Calculated properties

monoclinic InGaZnO4 (P2/m), substitutional Sn impurity at the Ga site adjacent to an interstitial H atom (Sn_{Ga}–H_{i}), cation-ordered structure, total magnetic moment 1 μB for q = +1 and 0 μB for q = 0, metastable configuration at q = 0 by HISS (remark: one charge is never the lowest (negative U); the pair isn't bound at some charges; one vibration describes it poorly; such barriers missed their lab check, and real ones can be far lower) => ΔEb for electron capture, q = +1 (classical, from potential energy curves along the configuration coordinate) 0.07 eV, classical hole capture barrier at charge 0 from the configuration coordinate diagram 1.08 eV
monoclinic HfO2 (P21/c), interstitial Ni atom (Ni_{i}), defect charge +2, conc. 1E20 cm-3, temp. 300 K, relaxation-time approx., w/o free-carrier scattering by HSE06 (partly with r²SCAN force constants) + T-matrix and Boltzmann transport (remark: the same calculation in r2SCAN missed its lab check on dopants that give free carriers; the defect's scattering is probably a little low; the host's anharmonic force constants fit less well than usual) => cut-off frequency below which phonon modes account for 50% of the lattice heat conduction 2.2 THz, cutoff phonon mean free path for 50% accumulation of κ_lat 41 nm